Computed values

With r2SCAN, we obtain for Ru4Ca2Ba6O17Cl in C2/m a density of states within about 0.4 eV of the Fermi level of 0.585 states/eV per atom.
With HISS, we obtain for GaY4AsS2 in P2/m a density of states within about 0.4 eV of the Fermi level of 0.195 states/eV per atom.
Calculations on Fe substituting for Ta in L12 TaRh3 in Pm-3m (1 in 8) with r2SCAN+rVV10 yield a density of states within about 0.4 eV of the Fermi level of 0.608 states/eV per atom, a spin polarisation near the Fermi level of 4.77 %, a net spin moment of the cell of 4.295 μB and a largest spin moment on one atom of 3.550 μB.
Calculations on neutral C_i in AuTi3H3 in Pm-3n (supercell of 28 atoms) with r2SCAN+SOC yield a density of states within about 0.4 eV of the Fermi level of 0.473 states/eV per atom.